Simulation summary

Within HSE06, Rb₂NaInI₄ [P2/m] (biaxially strained by -1.5% in the (100) plane) is found to have a calculated smallest valence-to-conduction band gap at the same k-point of 3.579 eV.
Nb₂Ga [I4/mmm] was studied in SevenNet-0 (machine-learned potential), where its volume equals 17.5 Å³ per atom.